First-principles data

Task: estimate the HSE06 result for the sulfur-sulfur pair (SC–SC) in 4H-silicon carbide (#186) (4H polytype, charge +1, spin 1/2, on the hexagonal site of C and the quasi-cubic site of C, about Cs symmetry, nucleus: C with 4 Si at 1.84 to 1.89 Å, 1.86 Å from the atom with the most spin, mean of 2 alike).
Answer: ¹³C hyperfine tensor eigenvalue with the smallest absolute value 24.6 MHz, A(¹³C) principal value (second largest in magnitude) 25.0 MHz, A(¹³C) principal value (largest in magnitude) 29.1 MHz and part of the ¹³C hyperfine constant a<sub>iso</sub> due to core-electron spin polarization 0.04 MHz